Calculated properties

rMS-RPBEl gives a neutral vacant Ga site (VGa) (site 4 of 6) in Ga6Al2NP7 (space group Pm) (32 atoms per supercell, pure elements as reference) (remark: doubtful: it includes the strain energy of another functional's geometry) a formation energy of 4.41 eV.

optB88-vdW predicts that a neutral In-on-Se antisite defect (InSe) (site 1 of 3) in ordered InSe0.75S0.25 (space group Imm2) (32 atoms per supercell, pure elements as reference) (remark: doubtful: it includes the strain energy of another functional's geometry) has a formation energy of 2.15 eV.

PBEsol gives a neutral Ir vacancy in YTiIr2Al (space group I-4m2) (25-atom cell, from the pure elements) a formation energy of 2.91 eV.

r2SCAN predicts that a neutral vacant Mo site (VMo) (site 2 of 2) in TiTaMo4 (space group Cmmm) (36 atoms per supercell, pure elements as reference) has a formation energy of 3.83 eV.